First-principles data

## Sb2STe2 (space group Cm)
rev-vdW-DF2 results
lattice constant a: 7.240 Å
b lattice parameter: 4.178 Å
length of lattice vector c: 19.67 Å

## Hf3Zr2C4N (space group R-3m), S substituting for N, 1 in 4
r²SCAN results
lattice constant a: 3.311 Å
length of lattice vector c: 40.51 Å
avg. dopant–NN distance (6 neighbors): 2.494 Å
per-atom volume change ΔV/V_0: 2.252 %

## Au7Cu2 (space group P-62m), (10-10) surface, 20.0 Å film
PET-OMAD-S (machine-learned potential) results
specific surface energy: 1.25 J/m^2

## MgZrSb2 (magnesium zirconium antimonide) (space group P-3m1)
vdW-DF-cx results
electronic density of states near the Fermi level (within about 0.4 eV): 0.365 states/eV per atom

## Cd4Hg2Se3Te3 (space group P3m1), substitutional Au on the Hg site (AuHg) (next to 1 Se and 3 Te), 1 out of 6
GGA-PBEsol results
energy of substitution: 0.65 eV

## Hf3Rh2NiGa2Al (space group Cm), neutral Hf vacancy (site 2 of 2), 27-atom cell
r²SCAN results
electronic density of states near the Fermi level (within about 0.4 eV): 0.549 states/eV per atom

## Ba4Mg4Ag4AlGa3 (space group R3m)
r²SCAN results
electronic density of states near the Fermi level (within about 0.4 eV): 0.574 states/eV per atom
energy of mixing ΔE_mix (reference states: BaMgAgGa and BaMgAgAl, both in space group R3m): -0.045 meV atom⁻¹

## Y3InO (yttrium indium oxide) (space group P63/mmc), neutral In vacancy (VIn), supercell size: 30 atoms
r²SCAN results
mean outward relaxation of the nearest neighbours around the defect: 0.036 Å
greatest distance moved by any host atom: 0.057 Å

## Hf2Zr2SO5 (space group P1)
r²SCAN results
V/N: 14.0 A^3/atom

## In2AlN3 (indium aluminum nitride) (space group R3), neutral Al vacancy (VAl) (site 1 of 2), supercell size: 24 atoms
HLE16 results
net μ_spin per cell: 3.004 μB
maximum atom-resolved spin moment: 0.717 μB

## Fr2RbBiF6 (francium rubidium bismuth fluoride) (space group Fm-3m)
HSE results
theoretical maximum bandgap in the neighbourhood of the Fermi energy: 6.027 eV
theoretical energy gap between occupied and unoccupied states: 6.027 eV

## Sr8S2Te5Se (space group Immm)
r²SCAN results
electron effective mass: 0.37 m_0

## anhydrous magnesium sulfate (MgSO4) (space group I41/amd), (110) slab, film thickness 9.3 Å
HISS results
ionization potential (IP): 10.04 eV

## ScVFe2 (space group P4/mmm)
GGA-PBEsol results
remark: doubtful
average v_F: 1.916 10⁵ m/s

## zinc metatitanate (ZnTiO3) (space group Cmc21), (010) slab, film thickness 6.8 Å
GGA-PBEsol results
conduction band minimum below the vacuum level: 4.20 eV

## ZnCdAs4 (zinc cadmium arsenide) (space group F222)
SOGGA results
theoretical bandgap: 0.44 eV

## orthorhombic gersdorffite (nickel arsenide sulfide), (100) slab, film thickness 11.2 Å
r2SCAN+SOC results
remark: doubtful: it includes the strain energy of another functional's geometry
specific surface energy: 0.48 J/m^2

## Pd-Au-Zn compound Pd3AuZn (space group C2/c)
BLYP results
remark: doubtful: it includes the strain energy of another functional's geometry
formation energy from the elements: -0.22 eV per atom

## La-Rh-Cu-Sn compound La2Rh4CuSn3 (space group P-4m2), neutral Sn vacancy (VSn) (4-fold site), supercell size: 30 atoms
r2SCAN+SOC results
electronic density of states near the Fermi level (within about 0.4 eV): 0.537 states/eV per atom

## BaPtSi3 (barium platinum silicide) (space group I4mm)
r²SCAN results
lattice constant a: 4.422 Å
length of lattice vector c: 10.09 Å
measured: a = 4.409, c = 10.013 Å (BaNiSn3 type)

## KBa3Nb4O12 (potassium barium niobium oxide) (space group P4/mmm)
r²SCAN results
electronic density of states near the Fermi level (within about 0.4 eV): 0.230 states/eV per atom

## Nb-Au compound Nb3Au2 (space group I4/mmm), substitutional Ca on the Au site (CaAu), 1 out of 10
r2SCAN+SOC results
electronic density of states near the Fermi level (within about 0.4 eV): 0.629 states/eV per atom

## Nb5Te4 (niobium telluride) (space group I4/m)
GGA-PBEsol results
electronic density of states near the Fermi level (within about 0.2 eV): 0.594 states/eV per atom

## nickel rhodite (NiRh2O4) (space group I41/amd), substitutional N on the O site (NO), 1 out of 16
HSE results
electronic density of states near the Fermi level (within about 0.4 eV): 0.023 states/eV per atom
spin polarization near the Fermi level: -49.65 %
net μ_spin per cell: 9 μB
maximum atom-resolved spin moment: 1.792 μB

## Cd4HgO5 (cadmium mercury oxide) (space group I4/m)
r2SCAN+rVV10 results
electronic density of states near the Fermi level (within about 0.2 eV): 0.141 states/eV per atom

## Mg2SnGeN4 (space group Pmn21), substitutional Si on the Sn site (SiSn), 1 out of 4
WC results
remark: doubtful: it includes the strain energy of another functional's geometry
energy of substitution: -2.73 eV

## CsBi2F7 (cesium bismuth fluoride), (100) slab, ~7 Å thick, indexed on the ordered crystal's axes
HSE results
theoretical smallest valence-to-conduction band gap at the same k-point: 5.080 eV

## Mn8Si (manganese silicide) (space group I4/mmm), neutral Si antisite on the Mn site (SiMn) (next to 11 Mn and 1 Si), manganese-rich, 27 atoms/cell
BEEF-vdW results
remark: doubtful: it includes the strain energy of another functional's geometry
formation energy E_f: -0.89 eV

## Ti2RuPt5 (space group Pbam), neutral Ti-on-Pt antisite (site 3 of 3), 32-atom cell
HSE results
electronic density of states near the Fermi level (within about 0.4 eV): 0.360 states/eV per atom

## Pd-Ag compound Pd7Ag5 (space group Pmm2), neutral Pd vacancy (VPd) (site 3 of 5), palladium-rich, 36 atoms/cell
HSE results
remark: doubtful: it includes the strain energy of another functional's geometry
formation energy E_f: 1.42 eV

## NaTaN2 (sodium tantalum nitride) (space group I-42d)
LDA results
relative permittivity ε_r (electronic contribution, averaged over directions): 5.709
directionally averaged long-wavelength refractive index: 2.389
birefringence (n_e − n_o): 0.192

## Mg-In-Bi compound Mg14InBi (space group P4/mmm), neutral Mg vacancy (VMg) (site 1 of 5), supercell size: 32 atoms
HSEsol results
electronic density of states near the Fermi level (within about 0.4 eV): 0.340 states/eV per atom